First-principles data

With optB88-vdW, we obtain for Ba2TiTaO6 (Fm-3m) a calculated bandgap of 0.00 eV.
Calculations on Sr2PtAl (#160) (-1% uniaxial strain along [11-20]) with BEEF-vdW yield a calculated bandgap of 0.00 eV.
Calculations on Hf2InC MAX phase (P63/mmc) (at 4 GPa) with DFT-HSE06 yield a calculated bandgap of 0.00 eV. Experimentally, Hf2InC (211 MAX phase, P63/mmc) at ambient pressure has a band gap of 0 eV (a metal, no gap).
Calculations on AuAl (#194) with DFT-PBEsol yield a calculated bandgap of 0.00 eV. In the lab, AuAl (phase not stated) shows a band gap of 0 eV (metallic, no gap).
Calculations on GaAlN2 (R3m) (+1% biaxial strain in the (10-10) plane) with DFT-HSE06 yield a calculated bandgap of 3.72 eV.
With DSH, we obtain for CdZn4Te4S (I-4) a calculated bandgap of 2.33 eV.
With DFT-HSE06, we obtain for Ag2InAlTe2Se2 (#1) a calculated bandgap of 1.49 eV.
Calculations on Cs2H4AsP (#44) with DD-RSH-CAM yield a calculated bandgap of 3.49 eV.